Relaxed structures from a DFT study of these cases:
- a Si dangling bond (backed by two N and one O) with Al in place of the Si near the interface of SiO2 on Si3N4
- a Si dangling bond (backed by two N and one O) near the interface of SiO2 on Si3N4

They can include metastable forms and reference structures, such as a clean host or a free molecule. Learned potentials proposed many of the starting structures, and made any amorphous part.

A periodic cell (AlH10N81O75Si96), relaxed in r2SCAN:
263
Lattice="11.3 0 0 0 11.3 0 0.0291 0.0511 25.4063" pbc="T T T"
O 6.287 10.152 0.115
Si 6.862 8.633 0.225
N 1.769 6.456 0.316
Si 3.209 9.732 0.29
O 10.475 10.62 0.286
O 8.985 5.922 0.378
N 10.709 7.882 0.416
O 0.084 3.099 0.752
O 4.981 5.932 0.803
N 4.18 8.368 0.8
N 1.665 9.27 0.849
Si 1.285 2.007 1.013
Al 9.839 2.502 1.049
Si 6.132 4.822 1.098
N 3.763 11.149 1.074
N 8.237 3.183 1.278
Si 3.505 3.843 1.338
Si 5.5 10.932 1.258
Si 9.996 6.646 1.414
N 6.246 1.071 1.571
O 2.653 2.509 1.711
N 5.106 3.543 1.75
N 9.254 0.9 1.845
N 6.628 7.989 1.819
Si 10.599 11.162 1.847
Si 1.514 6.136 1.945
Si 7.763 1.643 1.989
N 11.184 5.534 2.01
N 0.637 0.956 2.181
N 2.7 4.967 2.324
Si 5.027 8.43 2.359
N 7.085 5.328 2.461
Si 1.294 9.204 2.548
Si 5.522 2.164 2.727
Si 7.989 3.923 2.818
N 10.98 9.805 2.818
N 5.207 10.07 2.781
N 9.146 7.145 2.906
H 10.259 9.101 2.937
Si 3.757 11.028 2.873
Si 7.389 6.964 2.958
N 1.471 7.555 3.058
N 7.076 2.539 3.408
Si 10.977 4.653 3.47
H 3.634 6.893 3.46
N 2.37 10.203 3.485
N 4.315 1.262 3.637
N 0.869 3.452 3.745
N 9.489 3.858 3.709
N 4.406 7.504 3.682
Si 0.697 1.723 3.823
Si 2.381 4.255 3.843
H 9.681 1.782 4.052
N 10.463 1.294 4.454
Si 9.655 6.739 4.539
N 11.161 6.019 4.649
N 6.829 7.401 4.593
N 2.42 5.683 4.724
Si 1.348 6.937 4.714
N 1.949 1.153 4.888
N 3.432 3.532 4.983
Si 3.521 1.867 5.097
N 8.444 5.553 5.112
Si 1.886 10.723 5.079
H 7.423 2.443 5.188
Si 5.242 7.222 5.157
Si 9.034 4.01 5.445
N 0.326 10.403 5.663
Si 10.281 0.305 5.776
Si 7.786 6.841 5.928
N 9.265 7.778 5.862
N 8.064 2.704 5.951
Si 3.308 4.995 5.954
N 4.869 5.673 6.017
N 1.851 7.709 6.208
N 3.073 10.149 6.217
N 8.917 10.68 6.273
H 10.855 4.995 6.361
H 5.554 10.685 6.397
N 10.184 4.287 6.639
N 5.061 8.283 6.558
N 4.169 1.539 6.679
Si 3.35 8.531 6.794
Si 9.291 9.085 6.903
Si 4.283 11.134 6.954
N 10.742 0.85 7.306
N 2.277 5.17 7.367
Si 5.79 5.272 7.432
N 7.003 6.553 7.404
Si 0.363 10.636 7.37
Si 7.468 2.487 7.542
N 6.062 3.543 7.646
Si 1.823 6.795 7.736
Si 7.981 10.899 7.75
N 7.694 9.164 7.754
N 6.796 0.869 7.914
Si 6.326 8.138 7.858
N 10.761 9.289 7.952
N 1.635 0.203 8.145
Si 4.673 2.55 8.085
Si 10.256 3.789 8.235
N 0.59 3.153 8.269
N 3.161 7.692 8.322
Si 0.533 1.489 8.409
N 8.928 2.712 8.5
Si 1.958 4.063 8.628
N 4.219 10.839 8.685
N 4.896 5.543 8.848
N 3.267 3.09 8.884
N 0.579 6.952 8.94
Si 5.663 0.369 9.233
N 8.878 11.172 9.191
Si 0.238 8.607 9.302
Si 4.29 7.016 9.442
Si 2.6 10.962 9.434
N 5.612 8.147 9.469
Si 9.404 1.47 9.595
N 10.219 4.853 9.58
H 5.266 4.982 9.609
N 5.098 1.858 9.708
N 1.696 9.544 9.872
N 11.089 1.271 9.973
H 9.357 4.852 10.105
N 1.704 4.828 10.164
Si 0.241 5.737 10.201
N 6.466 10.65 10.299
Si 3.568 2.294 10.42
N 2.417 0.988 10.671
Si 8.051 11.183 10.68
Si 5.862 9.142 10.846
N 10.897 8.688 10.891
N 8.435 1.586 10.989
N 3.855 6.496 11.036
H 8.79 7.05 11.038
Si 0.649 0.863 11.378
Si 2.92 5.02 11.353
Si 1.169 9.213 11.47
N 3.665 3.474 11.717
N 11.158 6.25 11.836
Si 9.967 7.542 11.767
O 7.037 8.745 11.933
N 4.46 9.183 11.914
N 8.703 10.759 12.237
Si 3.757 7.644 12.319
N 0.943 10.678 12.282
N 2.027 8.012 12.406
Si 9.078 1.174 12.5
N 10.781 1.601 12.604
O 2.223 5.41 12.782
O 5.601 4.743 12.932
Si 1.142 6.609 12.936
Si 7.433 9.943 13.006
N 6.084 11.071 13.039
Si 4.522 3.541 13.263
N 9.615 8.163 13.323
Si 4.605 10.253 13.321
H 10.182 8.983 13.519
O 3.256 11.133 13.534
O 5.405 2.248 13.609
O 8.04 1.639 13.687
N 4.653 7.059 13.754
Si 1.693 10.747 13.809
Si 6.006 5.967 13.913
O 7.457 6.754 13.893
Si 6.505 1.149 13.97
Si 0.111 1.89 14.144
O 1.19 3.083 14.204
O 0.827 6.871 14.518
Si 8.415 7.944 14.523
O 0.907 0.564 14.635
O 3.596 3.749 14.628
O 1.507 9.422 14.686
N 7.571 9.445 14.653
N 4.846 9.553 14.906
O 10.253 2.181 15.214
Si 4.513 7.924 15.247
O 6.19 5.164 15.322
Si 2.246 3.286 15.434
O 6.39 0.532 15.483
Si 1.522 8.011 15.46
Si 6.289 10.19 15.64
O 3.045 7.625 15.834
O 9.12 7.761 15.964
O 2.432 1.859 16.243
O 5.632 7.407 16.332
O 1.522 4.345 16.487
Si 6.326 5.973 16.714
Si 10.241 1.975 16.811
O 10.492 5.768 16.819
O 0.807 8.218 16.885
O 8.753 1.515 17.171
Si 9.302 6.778 17.232
O 0.09 0.946 17.267
O 7.82 6.097 17.334
O 6.181 9.952 17.251
Si 1.697 0.877 17.367
Si 0.195 4.65 17.422
O 1.973 10.552 17.476
O 10.571 3.343 17.57
O 5.46 5.138 17.751
Si 1.216 9.235 18.098
O 4.684 2.78 18.334
Si 7.971 1.785 18.55
O 7.274 3.249 18.56
Si 5.844 10.758 18.624
O 4.384 0.144 18.738
O 6.836 0.697 18.734
O 2.268 1.552 18.73
Si 5.794 3.9 18.719
O 9.674 7.493 18.653
O 11.093 9.697 18.728
O 0.536 5.105 18.924
Si 3.839 1.63 19.108
O 2.085 8.372 19.193
Si 9.983 8.831 19.536
O 9.043 1.523 19.724
O 8.564 9.563 19.766
O 6.036 9.825 19.942
O 5.728 4.586 20.175
O 3.833 6.531 20.209
Si 0.742 4.947 20.518
Si 2.505 7.444 20.48
O 3.961 2.104 20.646
O 1.869 3.797 20.664
Si 7.378 9.821 20.858
O 1.317 6.416 20.952
O 10.616 8.721 21.04
Si 4.836 5.582 21.086
Si 8.975 0.974 21.245
O 10.699 4.477 21.361
Si 3.14 3.219 21.48
O 7.679 11.301 21.501
O 10.257 0.047 21.57
O 2.895 8.438 21.711
O 3.99 4.513 21.975
O 5.799 6.503 21.977
O 7.283 8.681 22.006
O 8.975 2.365 22.081
Si 10.851 9.944 22.111
O 1.129 10.254 22.339
Si 10.058 3.499 22.529
O 2.624 2.398 22.742
Si 6.817 7.375 22.873
Si 2.194 9.196 22.945
O 11.252 2.602 23.144
O 8.103 6.458 23.273
O 10.133 9.461 23.473
Si 1.435 2.864 23.703
O 1.48 4.556 23.718
O 9.323 4.277 23.755
O 1.268 8.14 23.767
O 3.671 6.525 23.998
O 3.224 9.82 24.043
N 6.108 7.774 24.384
Si 8.324 5.352 24.454
Si 2.533 5.474 24.564
O 1.675 1.757 24.883
O 6.892 4.799 25.015
Si 4.695 7.159 25.126
Si 9.952 9.281 25.064
O 3.355 4.22 25.191
O 8.432 8.898 25.323
Si 1.064 7.986 25.358

A periodic cell (AlH10N81O75Si96), relaxed in r2SCAN:
263
Lattice="11.3 0 0 0 11.3 0 0.0291 0.0511 25.4063" pbc="T T T"
O 6.368 10.118 0.095
Si 6.876 8.588 0.223
N 1.726 6.405 0.277
Si 3.259 9.742 0.257
O 10.346 10.656 0.327
O 0.322 3.27 0.442
O 9.21 5.693 0.366
N 10.725 7.887 0.429
Al 10.081 3.962 0.632
O 4.993 5.916 0.785
N 4.209 8.363 0.782
N 1.702 9.267 0.8
Si 1.204 1.984 0.955
N 3.851 11.144 1.03
Si 6.104 4.808 1.146
Si 5.613 10.968 1.224
Si 3.479 3.751 1.316
N 8.689 3.057 1.357
N 6.356 1.129 1.452
Si 10.024 6.72 1.475
O 2.609 2.43 1.669
N 5.095 3.53 1.747
N 6.639 7.929 1.805
Si 1.52 6.081 1.908
Si 10.445 11.152 1.921
Si 7.972 1.543 1.984
N 11.124 5.434 1.976
N 0.432 1.07 2.145
N 2.696 4.917 2.283
Si 5.064 8.449 2.347
N 8.939 0.307 2.382
N 7.182 5.267 2.412
Si 1.339 9.201 2.503
Si 5.628 2.142 2.657
N 5.286 10.087 2.742
Si 8.115 3.841 2.794
N 11.069 9.797 2.798
Si 3.828 11.037 2.828
N 9.148 7.146 2.915
Si 7.394 6.917 2.963
N 1.464 7.512 2.992
H 10.347 9.171 3.126
N 7.152 2.536 3.33
H 3.609 6.965 3.44
N 2.428 10.201 3.432
N 4.383 1.269 3.591
Si 10.985 4.646 3.554
N 4.41 7.534 3.666
H 9.693 1.213 3.772
Si 0.641 1.75 3.794
N 0.888 3.473 3.752
N 9.511 3.912 3.8
Si 2.403 4.253 3.827
N 10.431 1.37 4.486
N 11.177 6.054 4.636
Si 9.652 6.744 4.568
N 6.821 7.389 4.575
N 2.445 5.691 4.691
Si 1.374 6.944 4.684
N 1.963 1.166 4.804
Si 3.547 1.868 5.04
N 3.454 3.538 4.962
Si 1.896 10.741 5.024
N 8.448 5.588 5.15
Si 5.235 7.235 5.147
H 7.444 2.443 5.179
Si 9.022 4.031 5.478
N 0.347 10.412 5.648
Si 10.293 0.333 5.768
Si 3.316 4.998 5.936
Si 7.777 6.876 5.937
N 9.26 7.815 5.854
N 8.039 2.737 5.965
N 4.868 5.689 6.011
N 1.866 7.717 6.176
N 3.075 10.168 6.186
N 8.929 10.707 6.276
H 10.831 5.045 6.412
H 5.557 10.702 6.391
N 5.063 8.302 6.544
N 4.164 1.553 6.652
N 10.165 4.331 6.676
Si 3.352 8.554 6.773
Si 9.299 9.117 6.902
Si 4.28 11.151 6.935
N 10.762 0.865 7.295
N 2.272 5.179 7.343
Si 0.387 10.651 7.348
Si 5.783 5.291 7.432
N 6.992 6.58 7.41
Si 7.455 2.506 7.549
N 6.049 3.563 7.657
Si 1.825 6.808 7.713
N 7.692 9.187 7.748
Si 7.983 10.922 7.741
N 6.792 0.885 7.913
Si 6.321 8.165 7.855
N 10.774 9.31 7.943
N 1.646 0.218 8.144
Si 4.662 2.559 8.068
N 0.583 3.168 8.279
Si 10.248 3.804 8.257
N 3.157 7.711 8.303
Si 0.539 1.501 8.409
N 8.923 2.723 8.507
Si 1.955 4.079 8.617
N 4.22 10.849 8.669
N 4.882 5.565 8.843
N 3.259 3.1 8.875
N 0.58 6.963 8.923
Si 5.659 0.38 9.224
N 8.874 11.185 9.19
Si 0.245 8.621 9.292
Si 4.281 7.04 9.435
Si 2.606 10.972 9.43
N 5.602 8.171 9.465
Si 9.403 1.48 9.595
N 10.218 4.866 9.603
H 5.246 4.999 9.601
N 5.089 1.867 9.697
N 1.704 9.553 9.872
N 11.089 1.279 9.973
H 9.372 4.845 10.152
N 1.712 4.851 10.152
Si 0.246 5.755 10.196
N 6.459 10.667 10.303
Si 3.564 2.306 10.411
N 2.418 0.996 10.672
Si 8.047 11.196 10.679
Si 5.859 9.158 10.847
N 10.901 8.698 10.884
N 8.434 1.598 10.991
N 3.855 6.515 11.034
H 8.79 7.063 11.039
Si 2.923 5.034 11.346
Si 0.65 0.873 11.377
Si 1.171 9.223 11.466
N 3.66 3.484 11.713
N 11.163 6.265 11.834
Si 9.97 7.555 11.763
O 7.035 8.757 11.934
N 4.461 9.193 11.922
N 8.699 10.771 12.239
Si 3.756 7.655 12.321
N 0.941 10.686 12.282
N 2.027 8.025 12.411
Si 9.074 1.186 12.501
N 10.779 1.609 12.609
O 2.225 5.42 12.778
O 5.587 4.749 12.944
Si 1.144 6.619 12.935
Si 7.433 9.952 13.009
N 6.083 11.078 13.049
Si 4.506 3.546 13.267
N 9.615 8.172 13.323
Si 4.606 10.259 13.329
H 10.181 8.992 13.522
O 3.255 11.135 13.543
O 5.391 2.255 13.622
O 8.03 1.655 13.684
N 4.649 7.069 13.762
Si 1.691 10.751 13.807
Si 6.001 5.975 13.917
O 7.453 6.761 13.893
Si 6.5 1.16 13.974
Si 0.096 1.888 14.155
O 1.149 3.104 14.248
O 0.827 6.873 14.519
Si 8.415 7.947 14.523
O 0.918 0.575 14.636
O 3.573 3.75 14.632
O 1.494 9.43 14.689
N 7.574 9.45 14.659
N 4.849 9.561 14.918
O 10.223 2.128 15.223
O 6.192 5.175 15.329
Si 4.51 7.932 15.256
O 6.395 0.541 15.491
Si 2.231 3.29 15.456
Si 1.515 8.018 15.459
Si 6.294 10.199 15.647
O 3.038 7.64 15.84
O 9.12 7.749 15.964
O 2.432 1.86 16.258
O 5.619 7.409 16.349
O 1.519 4.34 16.531
Si 6.32 5.977 16.723
Si 10.232 1.945 16.821
O 10.493 5.771 16.863
O 0.794 8.223 16.884
O 8.762 1.462 17.222
Si 9.296 6.784 17.246
O 0.096 0.936 17.282
O 6.19 9.963 17.263
Si 1.703 0.87 17.377
O 7.811 6.108 17.354
Si 0.18 4.633 17.453
O 1.982 10.544 17.485
O 10.544 3.331 17.556
O 5.456 5.125 17.751
Si 1.219 9.227 18.099
O 4.681 2.76 18.349
O 7.274 3.238 18.549
Si 7.969 1.774 18.584
Si 5.846 10.748 18.646
O 2.267 1.539 18.745
Si 5.792 3.884 18.714
O 9.663 7.51 18.666
O 11.106 9.699 18.749
O 4.384 0.128 18.768
O 6.834 0.69 18.789
O 0.5 5.044 18.974
Si 3.836 1.616 19.131
O 2.079 8.341 19.185
Si 9.987 8.842 19.551
O 9.017 1.554 19.791
O 8.574 9.589 19.778
O 6.043 9.803 19.96
O 5.731 4.563 20.174
O 3.828 6.506 20.208
Si 2.5 7.422 20.476
Si 0.732 4.919 20.566
O 3.948 2.091 20.668
O 1.84 3.757 20.733
Si 7.386 9.811 20.873
O 1.314 6.395 20.963
Si 4.831 5.554 21.078
O 10.603 8.731 21.063
Si 8.955 0.974 21.298
O 10.677 4.48 21.433
Si 3.132 3.191 21.53
O 7.668 11.284 21.545
O 10.245 0.056 21.61
O 2.896 8.425 21.694
O 3.993 4.497 21.982
O 5.812 6.472 21.963
O 7.319 8.64 22.003
Si 10.854 9.951 22.138
O 8.955 2.368 22.156
O 1.137 10.251 22.335
Si 10.107 3.436 22.569
O 2.674 2.372 22.812
Si 6.817 7.346 22.861
Si 2.205 9.19 22.93
O 11.303 2.531 23.107
O 8.107 6.372 23.255
O 10.153 9.465 23.507
O 1.5 4.516 23.667
O 1.279 8.127 23.747
Si 1.453 2.792 23.771
O 9.448 4.202 23.934
O 3.67 6.499 23.999
O 3.262 9.798 24.008
Si 8.306 5.307 24.438
N 6.124 7.724 24.373
Si 2.534 5.428 24.537
O 1.65 1.576 24.868
O 6.953 4.726 25.087
Si 4.694 7.144 25.118
Si 9.932 9.3 25.098
O 3.354 4.175 25.173
Si 1.084 7.98 25.338
O 8.455 8.705 25.282

A periodic cell (AlH10N81O75Si96, charge -2), relaxed in r2SCAN:
263
Lattice="11.3 0 0 0 11.3 0 0.0291 0.0511 25.4063" pbc="T T T"
Al 9.777 2.812 0.072
O 6.343 10.107 0.099
Si 6.9 8.589 0.227
N 1.8 6.468 0.3
Si 3.265 9.736 0.271
O 9.035 5.922 0.375
N 10.741 7.899 0.42
O 10.365 10.659 0.364
O 0.098 3.234 0.561
O 5.006 5.908 0.783
N 4.223 8.358 0.784
N 1.709 9.287 0.811
Si 1.129 2.039 0.997
N 3.84 11.144 1.035
Si 6.112 4.783 1.135
Si 5.586 10.939 1.237
N 8.496 2.948 1.305
Si 3.468 3.771 1.329
Si 10.042 6.666 1.436
N 6.31 1.09 1.5
O 2.557 2.475 1.671
N 5.084 3.511 1.734
N 6.662 7.928 1.807
Si 1.56 6.143 1.936
N 11.23 5.558 1.999
Si 10.444 11.139 1.967
Si 7.9 1.468 2.052
N 0.436 1.052 2.186
N 2.728 4.952 2.298
N 8.929 0.274 2.429
N 7.175 5.24 2.408
Si 5.082 8.432 2.355
Si 1.353 9.217 2.524
Si 5.604 2.143 2.677
Si 8.114 3.81 2.746
N 11.072 9.779 2.824
N 5.268 10.071 2.752
Si 3.819 11.044 2.838
N 9.172 7.114 2.911
Si 7.429 6.889 2.951
N 1.552 7.562 3.032
H 10.358 9.116 3.098
N 7.128 2.526 3.366
N 2.422 10.238 3.439
Si 11.006 4.662 3.45
H 3.615 6.986 3.473
N 4.362 1.272 3.594
N 0.902 3.485 3.739
N 9.531 3.902 3.713
N 4.449 7.515 3.674
H 9.701 1.242 3.837
Si 0.651 1.768 3.823
Si 2.411 4.272 3.834
N 10.45 1.385 4.533
N 11.21 6.044 4.633
Si 9.689 6.728 4.558
N 6.858 7.35 4.572
N 2.471 5.704 4.704
Si 1.391 6.953 4.697
N 1.968 1.184 4.835
N 3.468 3.546 4.961
Si 1.916 10.756 5.042
Si 3.551 1.879 5.053
H 7.46 2.436 5.178
N 8.503 5.554 5.162
Si 5.275 7.221 5.153
Si 9.083 3.986 5.422
N 0.376 10.416 5.665
Si 10.332 0.336 5.812
N 9.287 7.801 5.849
N 8.091 2.71 5.945
Si 3.342 5.002 5.941
Si 7.821 6.844 5.933
N 4.898 5.684 6.019
N 1.893 7.724 6.188
N 3.12 10.165 6.16
H 5.617 10.73 6.232
H 10.954 4.91 6.33
N 8.976 10.69 6.293
N 5.104 8.303 6.541
N 4.215 1.552 6.631
N 10.262 4.222 6.602
Si 3.388 8.557 6.773
Si 9.341 9.094 6.905
Si 4.366 11.139 6.866
N 10.799 0.843 7.347
N 2.301 5.174 7.345
Si 5.829 5.278 7.429
N 7.027 6.574 7.406
Si 0.423 10.637 7.37
Si 7.519 2.485 7.535
N 6.112 3.558 7.624
Si 1.857 6.803 7.715
N 7.737 9.173 7.764
Si 8.05 10.908 7.765
N 6.853 0.858 7.879
Si 6.359 8.161 7.857
N 10.813 9.286 7.943
Si 4.72 2.56 8.044
N 1.688 0.186 8.154
Si 10.314 3.751 8.207
N 0.651 3.126 8.261
N 3.199 7.697 8.295
Si 0.582 1.462 8.485
N 8.974 2.695 8.506
Si 2.001 4.054 8.61
N 4.315 10.794 8.577
N 4.93 5.553 8.842
N 3.333 3.114 8.865
N 0.616 6.961 8.919
Si 5.706 0.361 9.175
N 8.916 11.174 9.229
Si 0.296 8.618 9.298
Si 4.313 7.022 9.43
Si 2.701 10.936 9.406
N 10.252 4.857 9.527
N 5.63 8.154 9.469
N 5.184 1.869 9.636
H 5.259 4.963 9.597
Si 9.451 1.478 9.652
N 1.754 9.527 9.873
N 11.132 1.31 10.045
N 1.727 4.841 10.132
H 9.404 4.803 10.071
Si 0.262 5.743 10.162
N 6.463 10.658 10.3
Si 3.655 2.254 10.378
N 2.665 0.886 10.597
Si 8.042 11.198 10.69
Si 5.845 9.159 10.844
N 10.914 8.717 10.872
N 8.389 1.598 10.991
N 3.859 6.503 11.023
H 8.798 7.089 10.992
Si 2.928 5.011 11.326
Si 0.735 1.127 11.546
Si 1.166 9.296 11.468
N 3.687 3.475 11.683
Si 9.977 7.571 11.726
N 11.157 6.264 11.797
N 4.435 9.186 11.916
O 6.992 8.746 11.957
Si 3.73 7.648 12.302
N 0.906 10.742 12.286
N 8.62 10.788 12.277
N 2.015 8.042 12.415
Si 8.947 1.214 12.55
N 10.564 1.653 12.714
O 2.22 5.425 12.751
Si 1.133 6.625 12.901
O 5.58 4.705 12.975
Si 7.364 9.958 13.018
N 6.006 11.068 13.071
Si 4.446 3.537 13.267
N 9.596 8.176 13.294
Si 4.534 10.245 13.331
H 10.126 9.027 13.467
O 3.205 11.123 13.605
O 7.877 1.691 13.712
O 5.249 2.216 13.69
N 4.634 7.045 13.752
Si 1.615 10.803 13.81
Si 5.986 5.957 13.914
O 7.44 6.741 13.884
Si 6.383 1.144 14.009
Si 0.015 1.936 14.161
O 1.058 3.169 14.294
O 0.783 6.874 14.488
Si 8.397 7.943 14.492
O 3.508 3.795 14.63
O 0.845 0.618 14.671
N 7.528 9.43 14.665
O 1.403 9.464 14.696
N 4.802 9.532 14.923
Si 4.462 7.907 15.238
O 10.2 2.217 15.302
O 6.187 5.18 15.341
Si 1.459 8.035 15.418
O 6.314 0.508 15.525
Si 2.173 3.32 15.454
Si 6.241 10.164 15.652
O 2.979 7.634 15.798
O 9.101 7.733 15.94
O 2.4 1.889 16.262
O 5.544 7.393 16.37
O 1.492 4.358 16.574
Si 6.282 5.984 16.73
Si 10.223 1.968 16.872
O 10.429 5.74 16.873
O 0.772 8.213 16.875
O 8.747 1.466 17.239
Si 9.261 6.792 17.239
O 0.073 0.936 17.322
O 6.158 9.93 17.279
Si 1.68 0.876 17.358
O 7.764 6.147 17.381
Si 0.15 4.641 17.481
O 1.97 10.547 17.462
O 10.548 3.322 17.676
O 5.436 5.104 17.754
Si 1.211 9.227 18.073
O 4.682 2.737 18.352
Si 7.95 1.759 18.594
O 7.263 3.227 18.578
O 2.258 1.523 18.737
Si 5.78 3.872 18.72
O 9.651 7.525 18.654
O 11.107 9.702 18.742
Si 5.833 10.726 18.657
O 4.371 0.107 18.802
O 6.812 0.676 18.791
O 0.485 5.127 18.982
Si 3.821 1.601 19.13
O 2.08 8.357 19.173
Si 9.989 8.851 19.546
O 9.008 1.521 19.785
O 8.576 9.599 19.779
O 6.047 9.795 19.981
O 5.718 4.564 20.176
O 3.831 6.526 20.191
Si 2.511 7.451 20.469
Si 0.722 4.971 20.567
O 3.918 2.106 20.661
O 1.809 3.785 20.726
Si 7.397 9.8 20.887
O 1.328 6.431 20.98
Si 4.828 5.574 21.072
O 10.607 8.745 21.059
Si 8.966 0.968 21.3
O 10.654 4.548 21.426
Si 3.11 3.217 21.512
O 10.268 0.069 21.607
O 7.684 11.275 21.562
O 2.92 8.449 21.686
O 5.81 6.49 21.948
O 3.97 4.521 21.961
O 7.344 8.621 22.003
O 8.964 2.391 22.111
Si 10.876 9.963 22.141
O 1.163 10.259 22.316
Si 10.085 3.485 22.538
O 2.66 2.404 22.801
Si 6.842 7.321 22.869
Si 2.225 9.199 22.936
O 11.306 2.605 23.082
O 8.103 6.32 23.233
O 10.196 9.5 23.517
O 1.493 4.561 23.698
O 1.299 8.141 23.747
Si 1.459 2.857 23.765
O 9.394 4.159 23.943
O 3.7 6.5 23.986
O 3.276 9.81 24.014
N 6.148 7.716 24.376
Si 8.316 5.342 24.513
Si 2.547 5.467 24.566
O 1.617 1.687 24.891
O 6.937 4.701 25.069
Si 4.716 7.141 25.124
Si 9.957 9.31 25.111
O 3.347 4.19 25.179
O 8.455 8.788 25.233
Si 1.092 8.002 25.348
